{"compound": "Ti2NbB4", "space_group": "Immm", "method": "PBEsol", "optical reflectance for 589 nm light [%]": 51.33, "n(589 nm)": 3.511, "n(193 nm)": 2.029, "extinction coefficient at 193 nm": 2.346}
{"compound": "ordered Cd0.25Zn0.75O", "space_group": "P-4m2", "system": "biaxial ε_∥ = -0.75%, (001) plane", "method": "HSE06", "optical reflectance for 589 nm light [%]": 13.64, "n(589 nm)": 2.103, "extinction coefficient at 589 nm": 0.334, "n(193 nm)": 1.867, "extinction coefficient at 193 nm": 0.355}
{"compound": "Ti2OF5", "space_group": "Imm2", "method": "PBEsol", "optical reflectance for 589 nm light [%]": 2.127, "n(589 nm)": 1.266, "extinction coefficient at 589 nm": 0.198, "n(193 nm)": 1.829}
{"compound": "Hg2ZnSeTe2", "space_group": "P3m1", "system": "at 2 GPa", "method": "r2SCAN", "optical reflectance for 589 nm light [%]": 33.32, "n(589 nm)": 3.458, "n(193 nm)": 1.719, "extinction coefficient at 193 nm": 2.187}
{"compound": "Cr4NiGaC2", "space_group": "P-6m2", "system": "+0.75% [11-20] uniaxial strain", "method": "r2SCAN", "optical reflectance for 589 nm light [%]": 59.88, "n(589 nm)": 3.296, "extinction coefficient at 589 nm": 3.795, "n(193 nm)": 1.829, "extinction coefficient at 193 nm": 2.938}
{"compound": "MgAl2O4 spinel", "space_group": "Fd-3m", "system": "+1.5% strain along [111], no Poisson relaxation", "method": "r2SCAN-L", "optical reflectance for 589 nm light [%]": 7.038, "n(589 nm)": 1.722, "extinction coefficient at 589 nm": 0.000, "n(193 nm)": 1.964, "extinction coefficient at 193 nm": 0.173, "experiment": "unstrained MgAl2O4 (spinel, Fd-3m): refractive index = 1.72 (visible light)"}
{"compound": "ordered Ga0.6Al0.4P0.8Sb0.2", "space_group": "R3m", "system": "biaxial ε_∥ = -1.5%, (11-20) plane", "method": "PBEsol", "optical reflectance for 589 nm light [%]": 36.55, "n(589 nm)": 4.033, "extinction coefficient at 589 nm": 0.305, "n(193 nm)": 1.173, "extinction coefficient at 193 nm": 2.714}
{"compound": "ordered Sn0.5Ge0.5In2Se4", "space_group": "R3m", "method": "PBEsol", "optical reflectance for 589 nm light [%]": 31.72, "n(589 nm)": 3.224, "extinction coefficient at 589 nm": 1.022, "n(193 nm)": 1.148, "extinction coefficient at 193 nm": 2.156}
{"compound": "L12 Pd3Sn", "space_group": "Pm-3m", "system": "biaxial ε_∥ = -1.5%, (111) plane", "method": "PBEsol", "optical reflectance for 589 nm light [%]": 67.79, "n(589 nm)": 3.471, "extinction coefficient at 589 nm": 4.808, "n(193 nm)": 1.558, "extinction coefficient at 193 nm": 1.793}
{"compound": "MgTe", "space_group": "F-43m", "system": "-4.5% uniaxial strain along [111], other dimensions held", "method": "HSE06+BSE", "optical reflectance for 589 nm light [%]": 20.60, "n(589 nm)": 2.662}
{"compound": "Ni2In-type SrF2", "method": "HSE06+BSE", "optical reflectance for 589 nm light [%]": 5.777, "n(589 nm)": 1.633, "n(193 nm)": 1.956, "extinction coefficient at 193 nm": 0.000, "experiment": "SrF2 (Fm-3m): refractive index = 1.438 (single crystal, at 589 nm, undoped, refractometer)"}
{"compound": "Hf4ZrRh", "space_group": "P4/mmm", "system": "+1% [001] uniaxial strain", "method": "r2SCAN-L", "optical reflectance for 589 nm light [%]": 52.59, "n(589 nm)": 3.213, "extinction coefficient at 589 nm": 3.059, "n(193 nm)": 1.285, "extinction coefficient at 193 nm": 2.230}
{"compound": "Rb2In2PbSn", "space_group": "P4mm", "method": "TM", "remark": "doubtful", "optical reflectance for 589 nm light [%]": 44.36, "extinction coefficient at 589 nm": 2.238}
{"compound": "WCo3Al2", "space_group": "P4/mmm", "method": "r2SCAN", "optical reflectance for 589 nm light [%]": 54.37, "n(589 nm)": 3.498, "n(193 nm)": 1.885, "extinction coefficient at 193 nm": 2.369}
{"compound": "In5GaAs3Sb3", "space_group": "Pmm2", "system": "biaxial ε_∥ = +1.5%, (100) plane", "method": "mBEEF", "optical reflectance for 589 nm light [%]": 39.89, "n(589 nm)": 3.855, "n(193 nm)": 0.913, "extinction coefficient at 193 nm": 2.135}
{"compound": "ordered TiCl1.5Br1.5", "space_group": "Amm2", "system": "biaxial ε_∥ = -1.5%, (010) plane", "method": "rev-vdW-DF2", "optical reflectance for 589 nm light [%]": 16.91, "n(589 nm)": 2.381, "extinction coefficient at 589 nm": 0.176, "n(193 nm)": 1.652, "extinction coefficient at 193 nm": 1.228}
{"compound": "D022 VAl3", "space_group": "I4/mmm", "system": "sheared by +1.2% between the [100] and [001] axes", "method": "r2SCAN", "optical reflectance for 589 nm light [%]": 53.77, "n(589 nm)": 5.308, "extinction coefficient at 589 nm": 2.478, "n(193 nm)": 1.074, "extinction coefficient at 193 nm": 3.274}
{"compound": "YScIn2N4", "space_group": "I-4m2", "system": "keeping the YScGa2N4 lattice", "method": "HSE06+BSE", "optical reflectance for 589 nm light [%]": 22.90, "n(589 nm)": 2.836}
{"compound": "Ga2Al3N3P2", "space_group": "R3m", "method": "r2SCAN", "optical reflectance for 589 nm light [%]": 20.86, "n(589 nm)": 2.678, "extinction coefficient at 589 nm": 0.088, "n(193 nm)": 2.444, "extinction coefficient at 193 nm": 2.191}
{"compound": "Sr2TiPtO6", "space_group": "Fm-3m", "method": "PBEsol", "remark": "doubtful: two programs disagree under PBEsol", "optical reflectance for 589 nm light [%]": 23.21}
{"compound": "Sc3VO6", "space_group": "R3", "method": "MS-B86bl", "optical reflectance for 589 nm light [%]": 17.04, "n(589 nm)": 2.406, "extinction coefficient at 589 nm": 0.024, "n(193 nm)": 2.560, "extinction coefficient at 193 nm": 1.264}
{"compound": "LaIn2BiSe4", "space_group": "P2/m", "system": "-1.2% biaxial strain in the (010) plane", "method": "PBEsol", "optical reflectance for 589 nm light [%]": 47.81, "n(589 nm)": 3.905, "extinction coefficient at 589 nm": 2.424, "n(193 nm)": 0.929, "extinction coefficient at 193 nm": 1.917}
{"compound": "MnGaNO", "space_group": "Pca21", "system": "on the lattice of ZnGaNO", "method": "PBEsol", "remark": "doubtful", "optical reflectance for 589 nm light [%]": 18.02, "extinction coefficient at 589 nm": 0.204}
{"compound": "TaP", "space_group": "Cmcm", "system": "biaxial ε_∥ = +1%, (001) plane", "method": "PBEsol", "optical reflectance for 589 nm light [%]": 53.64, "n(589 nm)": 3.481, "extinction coefficient at 589 nm": 3.156, "n(193 nm)": 2.295, "extinction coefficient at 193 nm": 2.612}
{"compound": "Zr2Pt3Pd3", "space_group": "Pmmm", "method": "PBEsol", "optical reflectance for 589 nm light [%]": 62.25, "n(589 nm)": 5.777, "extinction coefficient at 589 nm": 3.910, "n(193 nm)": 1.122, "extinction coefficient at 193 nm": 2.146}
{"compound": "CrIrTe", "space_group": "Cmcm", "system": "at 4 GPa", "method": "rVV10", "optical reflectance for 589 nm light [%]": 59.13, "n(589 nm)": 4.866, "extinction coefficient at 589 nm": 3.636, "n(193 nm)": 1.452, "extinction coefficient at 193 nm": 2.012}
{"compound": "Co4N", "space_group": "Pm-3m", "method": "SCAN", "optical reflectance for 589 nm light [%]": 51.30, "n(589 nm)": 3.066, "extinction coefficient at 589 nm": 2.941, "n(193 nm)": 1.650, "extinction coefficient at 193 nm": 1.835}
{"compound": "HfMn3Ga8", "space_group": "P3m1", "system": "at 3 GPa", "method": "r2SCAN", "optical reflectance for 589 nm light [%]": 64.57, "n(589 nm)": 3.606, "extinction coefficient at 589 nm": 4.415, "n(193 nm)": 0.926, "extinction coefficient at 193 nm": 2.721}
{"compound": "HfMo2CrN4", "space_group": "P3m1", "method": "PBEsol", "optical reflectance for 589 nm light [%]": 63.19, "n(589 nm)": 2.675, "extinction coefficient at 589 nm": 3.945, "n(193 nm)": 2.302, "extinction coefficient at 193 nm": 1.825}
{"compound": "PdNi2B", "space_group": "Cmcm", "method": "r2SCAN", "optical reflectance for 589 nm light [%]": 63.71, "n(589 nm)": 2.243, "extinction coefficient at 589 nm": 3.769, "n(193 nm)": 1.560, "extinction coefficient at 193 nm": 1.778}
{"compound": "SrBi2PbO6", "space_group": "R3", "system": "keeping the SrBi2TiO6 lattice", "method": "r2SCAN", "optical reflectance for 589 nm light [%]": 20.85, "n(589 nm)": 2.680, "extinction coefficient at 589 nm": 0.000, "n(193 nm)": 2.092, "extinction coefficient at 193 nm": 1.623}
{"compound": "CePtSi", "space_group": "I41md", "system": "at 1.5 GPa", "method": "r2SCAN", "optical reflectance for 589 nm light [%]": 55.25, "n(589 nm)": 2.464, "extinction coefficient at 589 nm": 3.166, "n(193 nm)": 1.554, "extinction coefficient at 193 nm": 1.983}